When Pb6ZnSnSe3Te5 in Amm2 is calculated with GFN1-xTB (tight binding) (remark: doubtful: the cell and its end members may not have kept one structure), the energy relative to the composition-weighted average of Pb6Sn2Se3Te5 and Pb6Zn2Se3Te5 in their Amm2 forms is -21.70 meV per atom.